compound	space group	system	functional	result
CoPt3	I4/mmm	-	HSE06	calculated bandgap 0.00 eV
Zr6MnS2	P31m, trigonal	-	PBEsol+DMFT	largest paramagnetic-state d-shell local moment at long times 0.497 μB; maximum instantaneous local moment of a d shell 2.007 μB
In2Ga3As5	Cm	-	r²SCAN	lattice parameter a 7.145 Å; unit-cell parameter b 20.72 Å; lattice parameter c 4.127 Å
(100) MgHfZn surface	P4/nmm, tetragonal	film thickness 6.4 Å	r²SCAN	surface energy σ 1.51 J m-2